At the HSE06@PBE level, ordered Na₀.₅Li₀.₅Ta₀.₅Nb₀.₅O₃ (R3, No. 146) (+1.5% biaxial strain in the (11-20) plane) shows a computed smallest direct gap of 4.998 eV.
At the GGA-PBE level, rock-salt PbSe (Fm-3m) shows a computed smallest direct gap of 0.439 eV. As measured, PbSe (Fm-3m) has a smallest direct gap of 0.29 eV (rocksalt, 300 K).
According to HSEsol, berthierite (FeSb2S4) (Pnma) has a computed smallest direct gap of 1.927 eV.
At the PBE0@PBE level, HgSbNI2 (Amm2) shows a computed smallest direct gap of 3.045 eV.
At the BLYP level, barium hafnium lead oxide (Ba₂HfPbO₆) (P4/mmm, No. 123) shows a computed smallest direct gap of 0.838 eV.
According to SCAN, HfZrO4 (P-4m2) (+0.8% uniaxial strain along [001]) has a computed smallest direct gap of 4.862 eV.
At the GW (G₀W₀@PBEsol) level, HfGeO4 (Cmmm) shows a computed smallest direct gap of 3.368 eV.
According to PW91, Na2CsS3 (Amm2) has a computed smallest direct gap of 1.720 eV.
According to GGA-PBE, Pb2Sn2S3Se (R3m) (remark: doubtful: the gap is so narrow that the bands may be crossed or inverted) has a computed smallest direct gap of 0.119 eV.
According to PBE0, ordered Ba₀.₅Ca₀.₅HfO₃ (P4/mmm, No. 123) (at 3 GPa) has a computed smallest direct gap of 5.968 eV.
At the PBE0@PBE level, LiAgClBr (P4/mmm, No. 123) (+1.2% biaxial strain in the (100) plane) shows a computed smallest direct gap of 5.031 eV.
According to r2SCANh, KLaTi2O6 (P4/mmm) has a computed smallest direct gap of 3.268 eV.